Computed values

Q: What does r2SCAN on an unrelaxed geometry taken from a crystal give for gaseous V(NMe2)4 (from the crystal with space group P-1, 4 formula units per primitive cell)?
A: The energy of the S = 3/2 state relative to the S = 1/2 state is 282 kJ/mol.

Q: What does r2SCAN on an unrelaxed geometry taken from a crystal give for gaseous Cu(C8H14NO)2 (C8H14NO has SMILES CC([O-])=CC(C)=NC(C)C) (from the crystal with space group C2/c, 2 formula units per primitive cell)?
A: The energy of the S = 3/2 state relative to the S = 1/2 state is 265 kJ/mol.

Task: estimate the r2SCAN on an unrelaxed geometry taken from a crystal result for gaseous Cu(C9H15N2)2 (C9H15N2 has SMILES CCN=C(C)C=C1CCC[N-]1) (from the crystal with space group C2/c, 2 formula units per primitive cell).
Answer: energy of the S = 3/2 state relative to the S = 1/2 state 254 kJ/mol

Q: What does r2SCAN on an unrelaxed geometry taken from a crystal give for gaseous Ru(acac)3 (from the crystal with space group P21/c, 4 formula units per primitive cell, an ordered model of a disordered crystal)?
A: The energy of the S = 3/2 state relative to the S = 1/2 state is 157 kJ/mol.